Crystal	Space group	System	Method	Remark	Result
wurtzite AlN doped with 41.7% Sc on the cation sites	-	(0001) film, in-plane biaxial strain -1%, a single quasi-random Al28Sc20N48 configuration	r2SCAN+rVV10	-	ρ 3.430 g/cm3; effective polar phonon frequency (⊥ c) 610 cm-1; effective polar phonon frequency parallel to c 492 cm-1
monoclinic (P21/c) Hf0.5Zr0.5O2 with Ta on 6.25% of the cation sites and N on 3.12% of the anion sites	-	stress-free, one quasi-random Hf15Zr15Ta2O62N2 cell	r2SCAN+rVV10	-	ρ 8.152 g/cm3; effective infrared-active mode frequency 351 cm-1
borosilicate glass with four B to 15 Si (modelled as Si30B8O72)	-	over 5 cells of 110 atoms	r2SCAN+rVV10	the glass is a bond-switching model	density 2.19 g/cm³
La,H-codoped polar orthorhombic ZrO2 (Pca2₁) with La on 6.25% of cation sites and H on 3.12% of anion sites	-	zero stress, one Zr30La2O62H2 special quasirandom structure (SQS)	r2SCAN+rVV10	-	ρ 6.029 g/cm3; effective infrared-active mode frequency 305 cm-1
structurally amorphous Al2Y	-	structure obtained by quenching the liquid	DFT (PBEsol)	a learned potential made the glass	ρ 3.70 g/cm3; volume change from the Fd-3m crystal with as many atoms (uncertain by 0.5 points or more) 7.6 %
monoclinic P21/c Hf0.75Zr0.25O2 with 6.25% cation-site Sr doping and 3.12% of O sites vacant for charge compensation	-	zero stress, one Hf23Zr7Sr2O62 special quasirandom structure (SQS)	r2SCAN+rVV10	-	ρ 8.805 g/cm3; effective infrared-active mode frequency 335 cm-1
m-ZrO2 (P21/c) with Ge on 6.25% of cation sites, arranged so the dopants fill neighbouring cation planes in turn, the planes normal to the polar phase's b axis	-	fully relaxed Zr30Ge2O64 supercell	r2SCAN+rVV10	-	ρ 5.795 g/cm3; effective infrared-active mode frequency 350 cm-1
(Mg, Zr)-codoped w-GaN with Mg on 4.17% and Zr on 4.17% of cation sites	-	zero stress, one Ga44Mg2Zr2N48 special quasirandom structure (SQS)	r2SCAN+rVV10	-	ρ 5.962 g/cm3; effective polar phonon frequency (⊥ c) 550 cm-1; effective polar phonon frequency parallel to c 516 cm-1
monoclinic P21/c ZrO2 with 6.25% cation-site Gd doping and 1.56% of O sites vacant for charge compensation	-	in-plane lattice fixed to the polar phase's (001) plane at -1% biaxial strain, most stable orientation of this phase, one Zr30Gd2O63 special quasirandom structure	r2SCAN+rVV10	-	ρ 6.029 g/cm3; effective infrared-active mode frequency 355 cm-1
Ca-substituted polar orthorhombic HfO2 with Ca on 9.38% of cation sites and 4.69% of the O sites vacant to compensate it	-	zero stress, one Hf29Ca3O61 special quasirandom structure (SQS)	r2SCAN+rVV10	the polar phase is strongly distorted; a more distorted form of the stress-free polar phase is lower	ρ 9.713 g/cm3; effective infrared-active mode frequency 267 cm-1
CuAl2	#140	randomly distributed H interstitials, defect-to-lattice-site ratio 2.9:100	DFT (PBEsol)	-	mass density 4.45 g/cm3; relative volume difference from the pristine crystal with the same number of sites (uncertain by 0.5 percentage points or more) 0.9 %
wurtzite GaN doped with 33.3% La on the cation sites	-	(0001) film, in-plane biaxial strain +2%, a single quasi-random Ga32La16N48 configuration	r2SCAN+rVV10	-	ρ 6.178 g/cm3; effective polar phonon frequency (⊥ c) 353 cm-1; effective polar phonon frequency parallel to c 318 cm-1